DFT results

Calculations on As substituting for Si at the Σ13 (510)[001] symmetric tilt grain boundary in diamond-cubic Si (substituting for Si 0.9 Å from the boundary plane, charge 0, one solute atom per 1.51 nm²) with r²SCAN (remark: not checked against measurements; a carrier is delocalized, so it depends on the cell's size) yield an energy of the segregated solute minus that of the solute on a substitutional site in bulk Si of -0.26 eV.
With ωB97M-V//ωB97X-D3(BJ), we obtain for the gas-phase dissociative ionization e⁻ + Ti(CH2SiMe3)Cl3 → Ti(CH2SiMe3)Cl2⁺ (rearranged) + Cl + 2 e⁻ (remark: not checked against measurements) a thermodynamic threshold (T = 0 K) of 10.96 eV.
Calculations on a Zn atom (bonded to 4 O; 3.20 Å from the defect) at interstitial H (charge -1; as H on metal; nearest metals Zn at 1.6 Å, In at 1.9 Å, Zn at 2.7 Å, Zn at 2.8 Å and Zn at 2.8 Å) in amorphous In-Zn-O with In:Zn = 1:2 with r²SCAN (remark: such values missed their lab check; a learned potential made the glass; the structure isn't a minimum in HSE06; usually not the lowest form at this charge) yield a nuclear quadrupole coupling constant C_Q of ⁶⁷Zn of -19.5 MHz and an asymmetry parameter of the nuclear quadrupole interaction of 0.75.
With r2SCAN+rVV10, we obtain for Ce-substituted Pca2₁ Hf0.5Zr0.5O2, 9.38% of cation sites (at zero stress, one Zr15Hf14Ce3O64 SQS realization, spatially uniform switching, roles of polar and spacer layers exchanged) (remark: not checked against measurements; another path to the same state is lower) a switching barrier Eb of 85.5 meV per formula unit.
Calculations on gaseous CHClI (name: chloroiodomethyl radical) with B2GP-PLYP-D3(BJ)//ωB97X-D3(BJ) yield an adiabatic ionization energy (AIE) of 7.94 eV.
With rev-vdW-DF2, we obtain for the step W(OH)* + H* ⟶ H2O* + W* on the W(110) slab (remark: this method puts whole depositions too far uphill) a reaction energy with each species adsorbed separately of 1.44 eV.
With ωB97M-V//ωB97X-D3(BJ), we obtain for the gas-phase ion-pair formation e⁻ + GaF3(py) → GaF3⁻ + pyridine⁺ + e⁻ (py: pyridine) (remark: not checked against measurements) a thermodynamic threshold (T = 0 K) of 8.99 eV.
With ωB97M-V/C-PCM//B3LYP-D4, we obtain for the wet-etch step in which HCl in water breaks the Si-O bond of the SiO2 cluster model Si(OSiH3)(OH)2-OSiH3 (direct mechanism without adduct formation, not the lowest-energy route found, 3 extra explicit waters, 1 mol L⁻¹ pre-associated etchant) (remark: this method missed its lab check) a ΔG‡ at 25 °C (maximum rise in G from the reactants or any prior minimum) of 88.4 kJ mol⁻¹.
Calculations on an O atom (bonded to H, and to 3 Cu of the surface) of intact adsorbed OH on bare Cu(111) (coverage 1.14 per nm²) with r2SCAN on r2SCAN+rVV10 geometries yield a ground-state QTAIM charge of O of -1.26 e, a q_Bader(O) with the core hole (hole charge included) of -0.87 e and a gain in QTAIM electron population of the adsorbate due to the core hole (exaggerates the charge transfer) of 0.46.
Calculations on the reaction Rh(cod)(Cp)* → Rh(cyclo[CCHCHCHCH])(cod)* + H* on Rh(111) precovered with 1.3 (Cp) per nm² (1.57 nm² cell, cod: 1,5-cyclooctadiene) with RPBE//rev-vdW-DF2 (remark: any barrier to entering the layer is left out) yield a TS energy vs. gas-phase reactant of 1.06 eV.
With PBE0-D3(BJ)//ωB97X-D3(BJ), we obtain for the gas-phase dissociation AsH2(OEt) → AsH(OEt) + H (remark: not checked against measurements) a BDE at 0 K of 2.88 eV.
With HSE06 on r2SCAN geometries, we obtain for an O atom (bonded to 1 In and 3 Zn; 3.48 Å from the defect) at an O vacancy (charge 0; the missing O was bonded to 1 In and 2 Zn; nearest metals Zn at 1.4 Å, In at 1.7 Å, Zn at 1.8 Å, In at 3.2 Å and Zn at 3.5 Å) in a-InGaZnO4 (cooling rate 270 K/ps) (remark: such values missed their lab check; a learned potential made the glass; the structure isn't a minimum in HSE06) a C_Q (e²qQ/h) of ¹⁷O of 3.42 MHz.
With HSE06 on r2SCAN geometries, we obtain for an O atom (bonded to 2 In, 1 Ga and 1 Zn; 2.86 Å from the defect) at an O vacancy holding two H (charge 0; as two H on metals; the missing O was bonded to 2 In and 1 Zn; nearest metals In at 2.1 Å, In at 2.1 Å, Zn at 2.2 Å, In at 3.2 Å and Zn at 3.2 Å) in amorphous oxide with a metal composition of In:Ga:Zn = 5:1:3 (remark: such values missed their lab check; a learned potential made the glass) a C_Q (e²qQ/h) of ¹⁷O of -1.39 MHz.
With r²SCAN, we obtain for a pair made of hydrogen in an interstitial position and a calcium substitutional on aluminum in α-alumina [R-3c, #167] (charge state 0, C1 symmetry) a H–O bond length at the defect of 0.982 angstrom, a d(H···O) from the defect H to the closest acceptor it faces of 1.822 angstrom and a net spin magnetic moment of 0 μB.
With rev-vdW-DF2, we obtain for solid C11H23ClGeN2 (SMILES CC(C)[N]1C(C(C)(C)C)=[N+](C(C)C)[Ge-]1[Cl]) (molecular crystal, C2/c, Z = 4 (primitive cell), ordered model of the disordered structure) an average Ge–Cl bond length of 2.309 angstrom, an average Ge–N bond length of 2.017 angstrom, a closest intermolecular Ge···H contact of 3.19 angstrom, a closest intermolecular Cl···H contact of 2.82 angstrom and a minimum intermolecular H–H distance of 2.25 angstrom.
Calculations on an O atom (bonded to C, and to Ti of the surface) of intact adsorbed acetone on clean TiN(100) (surface concentration Γ = 0.86 nm⁻²) with r2SCAN on r2SCAN+rVV10 geometries yield a ground-state QTAIM charge of O of -1.09 e, a q_Bader(O) with the core hole (hole charge included) of -0.71 e and a gain in QTAIM electron population of the adsorbate due to the core hole (exaggerates the charge transfer) of 0.61.
With PBEsol on rescaled RPBE geometries, we obtain for the O–vacancy complex in cobalt (Co) [P63/mmc, #194] (ferromagnetic, O coordinated by 5 Co, including the vacancy formation energy, referenced to H2O with H2 released) (remark: not checked against measurements) a solution energy without ZPE correction of 3.48 eV and an energy of solution E_sol corrected for zero-point vibrations using RPBE frequencies of 3.25 eV.
With rev-vdW-DF2, we obtain for the reaction SiH3CH3(g) → SiC(s) + 3 H2(g) (remark: not checked against measurements) a ΔE_elec of reaction of -0.01 eV, a Gibbs free energy change at 200 °C for gaseous reactants and products each at 1 bar of -1.20 eV, a Gibbs free energy change at 300 °C for gaseous reactants and products each at 1 bar of -1.38 eV and a Gibbs free energy change at 400 °C for gaseous reactants and products each at 1 bar of -1.57 eV.
With HSE06 on r2SCAN geometries, we obtain for an O atom (bonded to 1 Ga and 2 Zn; 2.79 Å from the defect) at interstitial H (charge +1; as a hydroxyl; nearest metals Zn at 2.4 Å, In at 2.5 Å, Zn at 2.6 Å, In at 2.7 Å and Ga at 3.0 Å) in amorphous oxide with a metal composition of In:Ga:Zn = 4:2:3 (remark: such values missed their lab check; a learned potential made the glass) a C_Q (e²qQ/h) of ¹⁷O of 4.79 MHz.
With PBEsol on HSE06 geometries, we obtain for an O vacancy with added NH (charge +2; 1.4 Å into the amorphous InGaZnO4 from the interface; nearest its centre are N at 1.4 Å, H at 1.4 Å and O at 1.8 Å) in a stack of bilayer of a-Al2O3 on top of a-InGaZnO4 (remark: atoms' shifts narrowly missed their lab check; one small model of the interface; includes a wider rearrangement of the stack; the passivant doesn't stay bonded at the defect) a mean defect-induced chemical shift of the oxygen 1s binding energy (initial state, 2 atoms, higher-valued of 2 environments at 3.7 Å from the defect centre) of 0.47 eV, an initial-state Al 2p BE with the defect minus that without it, for one atom 3.7 Å from the defect center of 1.26 eV, an initial-state Al 2p BE with the defect minus that without it, for one atom 3.8 Å from the defect center of 1.05 eV and an initial-state In 3d BE with the defect minus that without it, for one atom 4.4 Å from the defect center of 0.46 eV.
With r2SCAN+rVV10, we obtain for a free-standing (001) film of 7 cation layers cut from rutile (P42/mnm) TiO2 (bare) (remark: not checked against measurements; the k-mesh can miss a band edge) a mean IE of the two faces of 6.11 eV, an average electron affinity (EA) of the top and bottom surfaces of 3.95 eV and a theoretical Eg (counting any surface states) of 2.17 eV.
Calculations on the reaction cyclo[C(CH2CH3)CH2CHCHCHCH]* → PhEt* + H* on Mo(111) (PhEt: ethylbenzene) with rev-vdW-DF2 yield a stretched C-H bond length in the TS geometry (bond breaking) of 1.54 angstrom, a TS imaginary mode frequency with a frozen slab (absolute value) of 828 cm^-1, a net adsorbate charge at the transition state from Bader analysis of -1.18 e and a ZPE correction to the forward barrier of -0.16 eV.
Calculations on Si-doped tetragonal HfO2 (P42/nmc) with 6.25% of the cation sites substituted (unstressed, disorder represented by a single Hf30Si2O64 quasirandom cell) with DFT-LDA (remark: the same calculation in r2SCAN+rVV10 missed its lab check; the tetragonal cell is distorted, and is tetragonal only on average) yield a relative energy with respect to the ferroelectric Pca2_1 phase of -10.3 meV per formula unit.
With r2SCAN+rVV10, we obtain for adsorbed HCOOH on CH3-terminated amorphous SiO2, with 4.1 CH3 per nm² bonded to surface Si (adsorbed as the whole molecule, 0.69 per square nanometre) (remark: not checked against measurements; one small patch, and a learned potential made the glass; at best metastable, as a reacted form is lower in r2SCAN+rVV10) an adsorption energy (negative if bound) of -0.55 eV.